the HfZrN2 (010) surface (space group C2/m) (7.9 Å film) was studied in r2SCAN meta-GGA, where its work function equals 4.0 eV.